Simulation summary

DFT (r2SCAN) gives the Σ79 (10 7 3)[-111] symmetric tilt grain boundary in fcc Cu (remark: this method missed its lab check) a γ_GB of 0.979 J/m^2 and an areal excess volume of 0.29 angstrom.
RPBE predicts that the Σ27 (552)[1-10] symmetric tilt grain boundary in bcc Mo (remark: the same calculation in r2SCAN missed its lab check) has a γ_GB of 1.987 J/m^2.
DFT (r2SCAN) gives the asymmetric 21.8° grain boundary (1 -5 3)/(1 -17 5) (Σ21) in bcc W (remark: not checked against measurements) a γ_GB of 2.79 J/m^2.
DFT-PBEsol gives the Σ19 (116)[1-10] STGB in fcc Al (remark: the same calculation in r2SCAN missed its lab check; a lower structure may exist) a γ_GB of 0.507 J/m^2.
DFT-PBEsol gives the Σ7 (21-30) twin boundary in WC-type TaN (remark: not checked against measurements; a lower structure may exist) a γ_GB of 2.122 J/m^2.
DFT-PBEsol gives the Σ3 (110)/(114)[1-10] asymmetric tilt grain boundary in fluorite CoSi2 (remark: not checked against measurements; may include another fault beside the boundary; a lower structure may exist; may depend on the cell's size) a γ_GB of 1.067 J/m^2.
RPBE gives the Σ11 (113)[1-10] symmetric tilt grain boundary in CsCl-type RhAl (remark: not checked against measurements) a γ_GB of 1.270 J/m^2.
DFT-PBEsol predicts that the Σ29 (423)[11-2] symmetric tilt grain boundary in diamond-cubic Ge (remark: not checked against measurements; a lower structure may exist; may depend on the cell's size) has a γ_GB of 0.574 J/m^2.